DFT results

With ωB97M-V/SMD//B3LYP-D4, we obtain for TS2 (Si(OH)₂F-OSiH₃ + H₂SO₄, Si–O cleavage, SiO₂ cluster model, aq.) (3 further explicit waters, etchant at 1 mol/L, its parts already together, associative path; at this point: H transfer) a Si-O Wiberg bond order (bond to the leaving group) of 0.46, an intrinsic atomic orbital charge on the central Si of 1.93 e and an intrinsic atomic orbital charge on the leaving O of -0.93 e.
With ωB97M-V/SMD//B3LYP-D4, we obtain for the third transition state in the aqueous cleavage of the Si-O bond of Si(CH(CH3)2)(OH)2-OSiH3 (a cluster model of a low-k film or a silane's monolayer) by HF (3 further explicit waters, etchant at 1 mol/L, associative path; at this point: Si-O breaks) a Si-O Wiberg bond order (bond to the leaving group) of 0.17, an intrinsic atomic orbital charge on the central Si of 1.84 e and an intrinsic atomic orbital charge on the leaving O of -0.88 e.
With ωB97M-V/SMD//B3LYP-D4, we obtain for the second transition state in the aqueous cleavage of the Si-O bond of Si((CH2)3NH2)(OH)2-OSiH3 (a cluster model of a low-k film or a silane's monolayer) by OH⁻ (3 further explicit waters, etchant at 1 mol/L, associative path; at this point: Si-O breaks) a Si-O Wiberg bond order (bond to the leaving group) of 0.22, an intrinsic atomic orbital charge on the central Si of 1.80 e and an intrinsic atomic orbital charge on the leaving O of -1.04 e.
Calculations on the first transition state in the aqueous cleavage of the Si-O bond of Si(OH)F2-OSiH3 (a cluster model of SiO2) by OH⁻ (3 further explicit waters, etchant at 1 mol/L, associative path; at this point: Si-O forms and 2 H transfers) with ωB97M-V/SMD//B3LYP-D4 yield a Si-O Wiberg bond order (bond to the leaving group) of 0.72, an intrinsic atomic orbital charge on the central Si of 1.99 e, an intrinsic atomic orbital charge on the leaving O of -1.02 e and a Si-O Wiberg bond order (forming bond) of 0.25.